{"formula": "Ti2Ni2Zn3", "sg": "R-3m", "case": "Pt substituting for Ni, 1 in 8", "xc": "r²SCAN+rVV10", "substitution energy [eV]": -0.94}
{"formula": "indium gallium aluminum arsenide In3Ga2AlAs6", "sg": "Pm", "case": "lead substituting for aluminum, 1/4 substitution", "xc": "HSE06 hybrid DFT", "computed widest gap near the Fermi level [eV]": 0.488, "computed gap between filled and empty levels [eV]": 0.000}
{"formula": "intermetallic MgZr12Al3", "sg": "P4/mmm", "case": "nickel substituting for aluminum (site 2 of 2), 1/6 substitution", "xc": "r2SCAN meta-GGA", "lattice constant a [Å]": 4.387, "lattice constant c [Å]": 17.57, "mean distance from the doped site to its 12 nearest neighbours [Å]": 3.073, "change in volume per atom [%]": -0.812}
{"formula": "ZnAg2SiO4", "sg": "Pc", "case": "arsenic substituting for oxygen (site 1 of 4), 1/16 substitution", "xc": "GGA-PBEsol", "remark": "doubtful: the moment doesn't fit the electron count, so bands are partly filled on this k-mesh", "computed gap between filled and empty levels [eV]": 0.000}
{"formula": "Sc2LiGa2", "sg": "P4/mbm", "xc": "r2SCAN meta-GGA", "lattice constant a [Å]": 6.855, "lattice constant c [Å]": 4.092, "density [g/cm³]": 4.081, "mean distance to the nearest neighbour [Å]": 2.708, "mean distance from Ga to its 9 nearest neighbours [Å]": 2.804}
{"formula": "TiNbMo", "sg": "P3m1", "case": "(11-20) surface, 11.2 Å film", "xc": "r²SCAN+D3(BJ)-ATM+SOC", "computed band gap [eV]": 0.00}
{"formula": "NbNi3", "sg": "Pmmn", "case": "(001) surface, 9.0 Å film", "xc": "HSE06 hybrid DFT", "work function [eV]": 4.26}
{"formula": "magnesium mercury zinc selenide Mg2HgZn2Se5", "sg": "I-4m2", "case": "arsenic substituting for selenium (next to 4 Mg), 1/25 substitution", "xc": "r²SCAN+D4", "remark": "doubtful: it includes the strain energy of another functional's geometry", "substitution energy [eV]": 3.21}
{"formula": "cinnabar-type CdTe", "sg": "P3121", "case": "V substituting for Cd, 1 in 12", "experiment": "undoped CdTe (F-43m): band gap = 1.56 eV (bulk)", "xc": "HSE06 hybrid DFT", "computed widest gap near the Fermi level [eV]": 1.098, "computed gap between filled and empty levels [eV]": 1.098, "net spin moment of the cell [μB]": 3, "largest spin moment on one atom [μB]": 2.680}
{"formula": "strontium zirconium aluminum oxide Sr2ZrAlO6", "sg": "Fm-3m", "case": "tin substituting for zirconium, 1/4 substitution", "xc": "DFT-LDA", "density of states within about 0.4 eV of the Fermi level [states/eV per atom]": 0.487}
{"formula": "intermetallic PtPd2Au", "sg": "C2/m", "xc": "EAM (force field)", "shear modulus (Hill average) [GPa]": 48.05, "Young's modulus (Hill average) [GPa]": 133.6, "elastic constant C11 [GPa]": 298.5, "elastic constant C12 [GPa]": 180.1, "elastic constant C13 [GPa]": 152.0, "elastic constant C33 [GPa]": 267.1}
{"formula": "vanadium titanium oxide V2Ti2O7", "sg": "C2/m", "xc": "r2SCAN meta-GGA", "volume [Å³ per atom]": 12.0}
{"formula": "calcium magnesium phosphide CaMgP", "sg": "I4/mmm", "case": "(1 0 0)-oriented surface, t_film = 4.1 Å", "xc": "HSE06 hybrid DFT", "ionization potential [eV]": 3.16}
{"formula": "W3TaS2Se6", "sg": "P-6m2", "case": "neutral sulfur on the selenium site (site 2 of 3), 48-atom host supercell", "xc": "GFN1-xTB (tight binding)", "density of states within about 0.4 eV of the Fermi level [states/eV per atom]": 0.265}
{"formula": "rubidium sodium gold oxide RbNa2AuO2", "sg": "Pnnm", "case": "calcium substituting for sodium, 1/16 substitution", "xc": "HSE06 hybrid DFT", "remark": "doubtful", "net spin moment of the cell [μB]": 1}
{"formula": "cadmium mercury telluride CdHg6Te7", "sg": "Cm", "case": "bismuth substituting for tellurium (site 2 of 7), 1/21 substitution", "xc": "HSE06 hybrid DFT", "substitution energy [eV]": 1.70}
{"formula": "yttrium scandium indium nitride YSc2InN4", "sg": "C2/m", "xc": "HSE06 hybrid DFT", "computed widest gap near the Fermi level [eV]": 1.823, "computed gap between filled and empty levels [eV]": 1.823}
{"formula": "lanthanum lutetium iridium telluride LaLu5IrTe2", "sg": "Amm2", "xc": "r2SCAN meta-GGA", "computed band gap [eV]": 0.00}
{"formula": "scandium aluminum nitride ScAl3N4", "sg": "P3m1", "case": "silicon substituting for aluminum (site 4 of 6), 1/18 substitution", "xc": "r2SCAN meta-GGA", "lattice constant a [Å]": 3.178, "lattice constant c [Å]": 20.72, "mean distance from the doped site to its 4 nearest neighbours [Å]": 1.789, "change in volume per atom [%]": -0.366}
{"formula": "HfSc3C2S2", "sg": "P3m1", "xc": "r²SCAN+SOC", "density of states within about 0.4 eV of the Fermi level [states/eV per atom]": 0.258}
{"formula": "cubic perovskite SnBaO3", "experiment": "longitudinal speed of sound = 6.15 km/s (cubic, single crystal, 298 K), transverse speed of sound = 3333 m/s (cubic, single crystal, 298 K), Debye temperature = 522 K (ceramic, from elastic constants, 95% dense, ultrasonic pulse-echo)", "xc": "rigid-ion Morse (force field)", "longitudinal speed of sound in a polycrystal [km/s]": 6.207, "transverse speed of sound in a polycrystal [km/s]": 3.581, "elastic Debye temperature [K]": 490.7}
{"formula": "Y6AsN2S2", "sg": "C2/m", "case": "(110) surface, 15.9 Å film", "xc": "DFT-LDA", "density of states within about 0.2 eV of the Fermi level [states/eV per atom]": 0.479}
{"formula": "barium palladium copper antimonide BaPdCuSb2", "sg": "P4/nmm", "case": "neutral copper on the antimony site (5-fold site), 30-atom host supercell", "xc": "HSE06 hybrid DFT", "density of states within about 0.4 eV of the Fermi level [states/eV per atom]": 0.328}
{"formula": "titanium iridium cobalt silicide TiIrCoSi", "sg": "F-43m", "case": "indium substituting for silicon, 1/8 substitution", "xc": "GGA-PBEsol", "remark": "not the ground state", "density of states within about 0.4 eV of the Fermi level [states/eV per atom]": 0.484, "spin polarisation near the Fermi level [%]": 9.54, "net spin moment of the cell [μB]": 14.98, "largest spin moment on one atom [μB]": 1.412}